Computed values

formula & space group & case & method & result & expt. \\
\hline
Sc$_5$SiSe$_2$S$_2$ & C2/m, monoclinic & - & HSE06 & formation energy from the elements -1.73 eV per atom & - \\
La2Au & Pnma & - & r²SCAN & formation energy from the elements -0.64 eV per atom & - \\
LaAu3In4 & P4/mmm & neutral In vacancy, 32-atom cell, from the pure elements & r²SCAN & defect formation enthalpy ΔH$_f$ 1.35 eV & - \\
CuNiV$_2$ & P4/mmm, tetragonal & - & MACE-MPA-0 (machine-learned potential) & incompressibility 155 GPa & - \\
Rb3MgH5 & I4/mcm & - & DD-r2SCANH & calculated maximum gap around the Fermi energy 5.757 eV; calculated energy gap between occupied and unoccupied states 5.757 eV & - \\
ScY$_2$LaO$_6$ & Cm, monoclinic & (010) surface, thickness t = 5.6 Å & r2SCAN+D3(BJ) & ionisation energy 4.22 eV & - \\
AlTi$_3$O & Cmcm, orthorhombic & - & SevenNet-0 (machine-learned potential) & incompressibility 122 GPa & - \\
Sn$_2$ZnNa$_2$S$_6$ & Fdd2, orthorhombic & point defect In$_{\mathrm{Sn}}$, 1 of 8 replaced & HSE06 & calculated maximum gap around the Fermi energy 1.614 eV; calculated energy gap between occupied and unoccupied states 0.898 eV; net spin magnetization integrated over the cell 1 μB; largest atomic spin magnetic moment 0.583 μB & undoped Sn2ZnNa2S6 (orthorhombic, Fdd2): band gap 2.71 eV \\